DFT results

fluorinated α-Al2O3(0001) with 15.3×10¹⁴ F/cm², reaction Al* + CH3CN(g) → Al(CH3CN)* at a top Al atom (originally bonded to 3 O and 3 F), cell area 1.37 nm² | r²SCAN+rVV10 (remark: not checked against measurements; a state may be metastable) | ligand uptake energy (negative = exothermic): 1.13 eV